| compound | space group | case | functional | remark | result |
|---|---|---|---|---|---|
| Al3Y | P63/mmc | stoichiometric compound | PBEsol + transition-state theory with r²SCAN vibrations | the same calculation in r2SCAN missed its lab check on diffusion in compounds; a lower path may exist | E_a(Y, ⊥ c, 300 °C) for net transport, non-tracer 5.42 eV; log10[D_Y (cm² s⁻¹)] for net mass transport, not tracer diffusion, at 100 °C, ⊥ c -69.4; log10[D_Y (cm² s⁻¹)] for net mass transport, not tracer diffusion, at 300 °C, ⊥ c -44.0; log10[D_Y (cm² s⁻¹)] for net mass transport, not tracer diffusion, at 400 °C, ⊥ c -36.9 |
| YSi | Cmcm | 0.2 at.% Si-rich | RPBE + transition-state theory with r²SCAN vibrations | the same calculation in r2SCAN missed its lab check on diffusion in compounds; a lower path may exist | activation energy for net-transport (non-tracer) diffusion of Y along the c axis at 300 °C 1.91 eV; base-10 logarithm of the net-transport diffusion coefficient of yttrium along [001], as distinct from its tracer value, in cm²/s at 100 °C -31.3; base-10 logarithm of the net-transport diffusion coefficient of yttrium along [001], as distinct from its tracer value, in cm²/s at 300 °C -22.3; base-10 logarithm of the net-transport diffusion coefficient of yttrium along [001], as distinct from its tracer value, in cm²/s at 400 °C -19.8 |